DFT results

post-reaction complex of the ligand exchange Ga(CH3)3 + BCl3 → Ga(CH3)2Cl + BCl2CH3 in the gas phase, singlet state | ωB97X-D3(BJ) | scissile Ga–C bond distance 4.32 Å | Mayer bond order for the gallium–carbon bond that undergoes cleavage in the reaction 0.00 | scissile B–Cl bond distance 1.97 Å | Mayer bond order for the boron–chlorine bond that undergoes cleavage in the reaction 0.81 | r_Ga–Cl (bond formed during the reaction) 2.39 Å | Mayer bond index of the Ga-Cl bond that the reaction creates 0.48
first-order saddle point on the gas-phase protolysis pathway from Ga(CH3)3 + HI to Ga(CH3)2I + CH4, via the spin-singlet route | ωB97X-D3(BJ) | Ga-C distance (breaking bond) 2.08 Å | MBO(Ga–C) for the breaking bond 0.76 | H-I distance (breaking bond) 1.77 Å | MBO(H–I) for the breaking bond 0.64 | r(Ga–I) for the bond being formed 2.91 Å | Mayer bond index for the forming Ga-I bond 0.32
gaseous GaMe2(SH) | PBE0-D3(BJ) | interatomic distance between the central gallium atom and the carbon atom of the ligand 1.952 Å | interatomic distance between the central gallium atom and the sulfur atom of the ligand 2.211 Å | central Ga atomic charge from intrinsic atomic orbitals 0.81 e | Bader charge of the central Ga atom 1.30 e
reaction Ga(C2H5)3(g) + Si2H6(g) → Ga(C2H5)2(SiH3)(g) + SiH3CH2CH3(g) | ωB97X-D3(BJ) | bond length r(Ga–C) (reactant 1, reacting bond) 1.98 Å | first-reactant Mayer bond order for the Ga–C bond that undergoes reaction 1.01 | Ga Hirshfeld charge (first reactant) 0.50 e | length of the reacting Si–Si bond in the second reactant 2.33 Å | Mayer bond order for the Si-Si bond of the second reactant that undergoes reaction 0.95 | net atomic charge of the reacting Si in reactant 2 by Hirshfeld partitioning 0.2 e
gaseous GaMe2(nPr), name: dimethyl(propyl)gallium | ωB97X-D3(BJ) | Ga(center)–C(ligand) distance 1.977 Å | smallest C–Ga–C bond angle 119 deg | ∠(C–Ga–C)_max 121 deg
gaseous GaMe2(SH)⁻, doublet, anion of: dimethyl(sulfanyl)gallium | ωB97X-D3(BJ) | Ga(center)–C(ligand) distance 2.028 Å | Ga-S internuclear distance 2.357 Å | angle between two Ga–C bonds 113 deg | min ∠C-Ga-S 104 deg | largest ∠C–Ga–S 107 deg
reaction Ga(CH3)3(g) + SiH4(g) → Ga(SiH3)(CH3)2(g) + CH4(g) | ωB97X-D3(BJ) | bond length r(Ga–C) (reactant 1, reacting bond) 1.97 Å | first-reactant Mayer bond order for the Ga–C bond that undergoes reaction 1.03 | Ga Hirshfeld charge (first reactant) 0.52 e | reacting H-Si bond distance in reactant 2 1.48 Å | H–Si Mayer bond order in the second reactant (reacting bond) 0.96
first-order saddle point on the gas-phase protolysis pathway from Ga(C2H5)3 + HI to Ga(C2H5)2I + C2H6, via the spin-singlet route | ωB97X-D3(BJ) | Ga-C distance (breaking bond) 2.08 Å | MBO(Ga–C) for the breaking bond 0.77 | H-I distance (breaking bond) 1.75 Å | MBO(H–I) for the breaking bond 0.67 | r(Ga–I) for the bond being formed 2.93 Å | Mayer bond index for the forming Ga-I bond 0.33
gaseous GaMe(NH2), name: amido(methyl)gallium | ωB97X-D3(BJ) | Ga-C internuclear distance 1.993 Å | Ga-N internuclear distance 1.834 Å | C-Ga-N bond angle 117 deg
gaseous GaMe2(OSiMe3) | PBE0-D3(BJ) | interatomic distance between the central gallium atom and the carbon atom of the ligand 1.944 Å | interatomic distance between the central gallium atom and the oxygen atom of the ligand 1.789 Å | central Ga atomic charge from intrinsic atomic orbitals 1.04 e | Bader charge of the central Ga atom 1.49 e
gaseous Ga(CH2SiMe3)Cl2, name: dichloro(trimethylsilylmethyl)gallium | ωB97X-D3(BJ) | Ga(center)–C(ligand) distance 1.926 Å | Ga(center)–Cl(ligand) distance 2.136 Å | min ∠C-Ga-Cl 123 deg | largest ∠C–Ga–Cl 124 deg | angle between two Ga–Cl bonds 113 deg
gaseous GaMe2(NH2) | PBE0-D3(BJ) | interatomic distance between the central gallium atom and the carbon atom of the ligand 1.954 Å | interatomic distance between the central gallium atom and the nitrogen atom of the ligand 1.816 Å | central Ga atomic charge from intrinsic atomic orbitals 0.95 e | Bader charge of the central Ga atom 1.42 e
vapor-phase ligand metathesis of Ga(CH3)3 with SiH2Cl2 giving Ga(CH3)2Cl and SiH2ClCH3 | ωB97X-D3(BJ) | bond length r(Ga–C) (reactant 1, reacting bond) 1.97 Å | first-reactant Mayer bond order for the Ga–C bond that undergoes reaction 1.03 | Ga Hirshfeld charge (first reactant) 0.52 e | reacting Si-Cl bond distance in reactant 2 2.04 Å | Si–Cl Mayer bond order in the second reactant (reacting bond) 1.18 | Hirshfeld atomic charge q(Si) in the second reactant 0.35 e
gaseous GaMe2(O2CH) | PBE0-D3(BJ) | interatomic distance between the central gallium atom and the carbon atom of the ligand 1.941 Å | interatomic distance between the central gallium atom and the oxygen atom of the ligand 2.053 Å | central Ga atomic charge from intrinsic atomic orbitals 1.04 e | Bader charge of the central Ga atom 1.50 e
gaseous GaMe2(SiH3)⁺, doublet, cation of: dimethyl(silyl)gallium | ωB97X-D3(BJ) | Ga(center)–C(ligand) distance 1.929 Å | Ga-Si internuclear distance 2.739 Å | angle between two Ga–C bonds 155 deg | min ∠C-Ga-Si 101 deg | largest ∠C–Ga–Si 103 deg
gaseous GaMe3, name: trimethylgallium (TMGa) | ωB97X-D3(BJ) | Ga(center)–C(ligand) distance 1.972 Å | angle between two Ga–C bonds 120 deg